Calculations on rhombohedral Ba2LaRuO6 (R-3, rhombohedral) (+1.5% (0001) biaxial strain, out-of-plane dimension fixed) with SevenNet-0 (machine-learned potential) (remark: not the ground state; without LO-TO splitting) yield a highest optical phonon frequency at Γ of 672 cm-1. With DFT (PBEsol), we obtain for tetragonal Co3CuAl2 (P4mm, tetragonal) a B0 of 184 GPa. With DFT (r2SCAN), we obtain for orthorhombic K4Cu4SeS3 (Imm2, orthorhombic) (under biaxial strain of +1.2% in the (010) plane) a calculated energy gap of 0.71 eV. With r2SCAN-L, we obtain for PI3 (P-1) (remark: doubtful: it includes the strain energy of another functional's geometry) a formation enthalpy of -0.24 eV atom⁻¹. Experimentally, PI3 (hexagonal, P63) has a formation enthalpy of -10.9 kcal/mol (298 K). Calculations on WC-type MoN (applied [1-100]–[11-20] shear of +1.5%) with MS2 yield a density of states within about 0.2 eV of the Fermi energy of 0.546 states/eV per atom and a Fermi-surface average of vF of 6.367 10⁵ m/s. Calculations on cubic LiZrPdIn (F-43m, cubic) with hybrid DFT (HSE06) yield a calculated minimum direct band gap of 1.438 eV. With DFT (PBEsol), we obtain for BaSr5SPo3Te2 (Cm) a calculated energy gap of 1.32 eV. Calculations on monoclinic Ag2Al2STeSe2 (C2, monoclinic) (under biaxial strain of -1% in the (001) plane) with DFT (r2SCAN) yield a longest Ag–neighbour distance in the first coordination sphere of 2.785 Å and a strain along the (001) plane normal of 1.179 %.